First-principles data

* low quartz (SiO2), lead incorporated on the silicon sublattice, site fraction 1/9: HSE06 hybrid DFT energy of substitution 8.0 eV
* In2 Se1 (space group P6_3/mmc), cadmium incorporated on the indium sublattice, site fraction 1/16: HSE06 hybrid DFT energy of substitution -0.2 eV